[r²SCAN] LaPtAuSi2 (space group P4/nmm): plasma frequency = 4.89 eV, rms Fermi velocity = 7.61 ×10⁵ m/s, resistivity times mean free path = 16.3 ×10⁻¹⁶ Ω m², lowest plasma frequency = 2.96 eV, highest plasma frequency = 5.61 eV, resistivity times mean free path along best axis = 12.5 ×10⁻¹⁶ Ω m²
[r²SCAN] RhPt3Bi4 (space group P2/m): plasma frequency = 6.09 eV, rms Fermi velocity = 8.50 ×10⁵ m/s, resistivity times mean free path = 11.8 ×10⁻¹⁶ Ω m², lowest plasma frequency = 5.56 eV, highest plasma frequency = 6.54 eV, resistivity times mean free path along best axis = 10.4 ×10⁻¹⁶ Ω m²